Simulation summary

PBE0-D3(BJ)//ωB97X-D3(BJ) run on the gas-phase ligand exchange Ir(acac)(cod) + TiCl4 → Ir(cod)Cl + Ti(acac)Cl3, acac: acetylacetonate, cod: 1,5-cyclooctadiene (remark: not checked against measurements) finished: TS enthalpy at 298 K relative to separated reactants (singlet pathway, step 1 of 2) = -23.9 kJ/mol
HSE06 run on YAl3N4 (space group Cm), Br on N's site, an ordered alloy, on the 2a site with 4 Al neighbours at a mean 2.02 Å, with the pure elements as reservoirs (remark: a lower state may be missing; not converged with the cell's size; not checked against measurements) finished: ΔHf (EF = E_VBM + Eg/2) = -0.02 eV, most stable charge state with the Fermi level at midgap = 2 e, ΔEf(q = +2) with the Fermi energy at the VBM = -3.75 eV, ΔEf(q = 0) with the Fermi energy at the VBM = 3.21 eV
HSE06 run on rutile O2Sn, substitutional rhenium impurity at the tin site, charge +2, spin 1/2, about D2h symmetry, nucleus: Sn with 6 O at 2.04 to 2.17 Å, 3.76 Å from the atom with the most spin, mean of 4 alike finished: net spin within the atom's Voronoi cell = 0.003 electrons, local s-channel spin population (PAW-sphere projection) = 0.002 electrons, p-projected spin magnetization within the atom's PAW sphere = 0.002 electrons, Nd↑ − Nd↓ in the atom's PAW sphere = 0.001 electrons
RPBE//r2SCAN+rVV10 run on α-cristobalite SiO2(101) with 4.9 single silanols per nm², reaction O-Si(OH)(OEt)2* + H2O → O-Si(OH)2(OEt)* + EtOH (co-reactant's ligand exchange; following O-H* + Si(OEt)4 → O-Si(OEt)3* + EtOH and then O-Si(OEt)3* + H2O → O-Si(OH)(OEt)2* + EtOH; the grafted Si is bonded to one O of the surface), 1.63 nm² cell (remark: not checked against measurements) finished: reactant adsorption energy (negative if bound) = -0.29 eV, ΔE from infinitely separated reactants to infinitely separated products = -0.07 eV, reaction energy from separated reactants to separated products at the most favorable site found = -0.12 eV, energy of the adsorbed products relative to the separated reactants, prior to desorption = -0.36 eV, gaseous product desorption energy = 0.29 eV
rev-vdW-DF2 run on the reaction N(CH3)2* → CH3NCH2* + H* on Al/Cu-terminated η2-CuAl(001) (axes b < c < a) (remark: the barrier may be too low, as DFT didn't follow the whole path) finished: d(C–H) at the transition state for the bond being cleaved = 1.97 Å, imaginary frequency of the transition state (magnitude, rigid slab) = 77 cm⁻¹, net charge on the adsorbate at the saddle point (Bader partitioning) = -0.88 e, zero-point vibrational energy correction to the forward reaction barrier = -0.14 eV
r2SCAN+rVV10 with HSE06 band edges run on rock-salt lead selenide, Cd(Pb), each chemical potential set to the energy per atom of the pure element (remark: not checked against measurements) finished: ΔHf (EF = E_VBM + Eg/2) = 0.18 eV, most stable charge state with the Fermi level at midgap = 0.00 e
HSE06 run on 4H-silicon carbide, Au(Si), 4H polytype, charge -2, spin 1/2, on the hexagonal site of Si, about Cs symmetry, nucleus: Si with 4 C at 1.82 to 1.90 Å, 3.1 Å from the atom with the most spin, mean of 4 alike finished: net spin within the atom's Voronoi cell = 0.002 electrons, local s-channel spin population (PAW-sphere projection) = -0.001 electrons, p-projected spin magnetization within the atom's PAW sphere = -0.003 electrons, Nd↑ − Nd↓ in the atom's PAW sphere = 0.004 electrons
harmonic transition-state theory on rev-vdW-DF2 run on CH₃CH₂OH* → CH₃CHOH* + H* on Ir(111) precovered with 1.9 hfac nm⁻², 1.61 nm² cell, hfac: hexafluoroacetylacetonate (remark: this method missed its lab check on clean surfaces' barriers; the barrier may be too high, as the path starts above the reactants' lowest state) finished: log10 kf(200 °C) in s⁻¹ = 3.7, log10 kf(300 °C) in s⁻¹ = 5.4, log10 kf(400 °C) in s⁻¹ = 6.6, log₁₀(k_−1/s⁻¹), reverse step, per site with θ = 1 for each reacting adsorbate, T = 300 °C = 5.8
r2SCAN run on amorphous In-Ga-Zn oxide (In:Ga:Zn = 2:1:3), O atom (bonded to 1 In, 1 Ga and 2 Zn; 3.50 Å from the defect) at two interstitial H from a split H2 (charge 0; as one H on metal and a hydroxyl; the metals nearest to either H are Zn at 1.7 Å, Zn at 1.8 Å, Zn at 2.2 Å, In at 2.6 Å and In at 2.8 Å) (remark: such values missed their lab check; a learned potential made the glass; the sign means little, as η is near 1) finished: oxygen-17 quadrupolar coupling C_Q = -1.97 MHz, asymmetry ηQ of the quadrupole coupling tensor = 0.98
r2SCAN run on In-Ga-O in the amorphous phase (In:Ga at. ratio 2:1), Ga atom (bonded to 5 O; 3.35 Å from the defect) at an O vacancy (charge +2; the missing O was bonded to 3 In; nearest metals In at 2.3 Å, In at 2.6 Å, Ga at 2.9 Å, In at 3.3 Å and Ga at 3.4 Å) (remark: such values missed their lab check; a learned potential made the glass; the sign means little, as η is near 1) finished: ⁷¹Ga C_Q = -12.1 MHz, asymmetry ηQ of the quadrupole coupling tensor = 0.90
HISS run on monoclinic hafnium oxide, V(O)-Ti(Hf) associate, O site in a shell of 3 Hf, mean radius 2.08 Å, charge states 0 and -1 with net moments of 2 μB and 1 μB respectively, the -1 state being metastable (remark: the host also self-traps holes; such values missed their lab check) finished: classical (Franck-Condon) emission energy for radiative hole capture at charge -1 = 4.07 eV, vertical hole photoionization energy of the defect in charge state 0 = 6.11 eV
r2SCAN+rVV10 run on freestanding (110)-oriented tetragonal Hf₀.₅Zr₀.₅O₂ (P42/nmc) thin film with a thickness of 6 cation layers, hkl for a 3.6 × 3.6 × 5.2 Å cell, Hf/Zr planes alternating, +2 O (peroxide) per face per 26 Å² (remark: not checked against measurements; it may have no barrier to the lower form; only metastable) finished: surface stress σs parallel to the 5.06 Å side of the cell (+ tensile, − compressive) = 7.80 N/m, surface stress perpendicular to the 5.06 Å cell edge (tensile positive) = 8.38 N/m, shear surface stress along the 5.06 Å cell edge (absolute value) = 0.01 N/m